Simulation summary

Task: estimate the SevenNet-l3i5 (machine-learned potential) result for MnFePtCo in Imm2, orthorhombic (-3.6% uniaxial strain along [100]).
Answer: atomic volume 12.0 Å3/atom

Q: What does DFT-r2SCAN give for wurtzite magnesium selenide in P6₃mc, hexagonal?
A: The atomic volume is 26.2 Å3/atom.